According to rVV10, Pt₃TeS₂Se₃ in Cm, #8 has a DOS within ~0.4 eV of EF of 0.279 states/eV per atom.
At the DFT-HSE06 level, IrPtAl2 in Fm-3m shows a volume per atom of 13.9 Å3/atom.